| formula | method | remark | bond dissociation enthalpy (BDE) at 298 K [kJ mol⁻¹] |
|---|---|---|---|
| gas-phase reaction TaF5(CO) → TaF5 + CO | ωB97M(2)//PBE0-D3(BJ) | not checked against measurements | 40.9 |